DFT results

C6H12N2O3 (P-1, no. 2)
functional: r²SCAN+rVV10
electron density-of-states effective mass: 9.5 m_e
effective density of states at the conduction band edge at room temperature: 7.3e+20 cm^-3
energy offset of the second conduction band from the first: 0.05 eV
hole mass: 4.7 m_e
density-of-states mass md* for holes: 6.4 m_e
hole effective density of states (Nv) at room temperature: 4e+20 cm^-3

CaLaAgAu (F-43m, no. 216)
functional: r2SCAN meta-GGA
per-atom electron population of the occupied La(5d) states: 2.7
centroid of the occupied La 5d PDOS (EF = 0): -1.98 eV
per-atom electron population of the occupied La(4f) states: 0.1
centroid of the occupied La 4f PDOS (EF = 0): -2.25 eV
per-atom electron population of the occupied Ag(4d) states: 9.8
centroid of the occupied Ag 4d PDOS (EF = 0): -5.16 eV

LaCr2P2 (I4/mmm)
functional: r2SCAN meta-GGA
Cr–P nearest-neighbor distance: 2.40 Å
La–P nearest-neighbor distance: 3.18 Å

Sc4CuAl12 (Im-3m)
functional: r2SCAN meta-GGA
interband ε2 at 0.5 eV: 70
interband ε2 at 0.75 eV: 63
interband ε2 at 1 eV: 37
interband ε2 at 1.25 eV: 27
interband ε2 at 1.5 eV: 33
interband ε2 at 2 eV: 31